When Pb3C2Ge (P3m1) is calculated with PET-OMat-S (machine-learned potential) (remark: doubtful: it includes the strain energy of another functional's geometry), the E_form is 1.2 eV per atom.
When ScAlGeO (R3̄m) is calculated with DFT-r2SCAN, the E_form is -1.6 eV per atom.